First-principles data

Crystal & System & Functional & Remark & Initial-state O 1s core-level shift (CLS) from the mean O binding energy in the defect-free film [eV] & O 1s binding energy shift in the initial-state approximation, relative to the same atom without the defect [eV] \\
\hline
a-InGaZnO4 (low density, 4.75 g/cc) & O atom (bonded to 1 In, 1 Ga and 1 Zn; 3.86 Å from the defect) at interstitial H (charge -1; as H on metal; nearest metals Ga at 1.6 Å, Zn at 2.4 Å, Ga at 3.3 Å, Zn at 3.4 Å and Zn at 3.5 Å) & r2SCAN & not checked against measurements; a learned potential made the glass; usually not the lowest form at this charge; without the cell's charged background, about 0.2 eV higher per unit of positive charge; with the core hole its sign may differ & -0.15 & -0.06 \\